Q: What does DFT (LDA) give for an atomically thin sheet of thallium(I) oxide (space group R-3m) (1 monolayer)?
A: The electron effective mass is 0.09 m_e.

Q: What does rVV10 give for an atomically thin sheet of ZrTeHI (space group R3m) (2-layer slab)?
A: The electron effective mass is 1.29 m_e.

Task: estimate the HSEsol result for Ca4Zn2N2BiSb (space group Pm).
Answer: electron effective mass 0.67 m_e

Task: estimate the DFT-r2SCAN result for K2Y2Si2SeS7 (space group P1) (remark: doubtful).
Answer: electron effective mass 1.50 m_e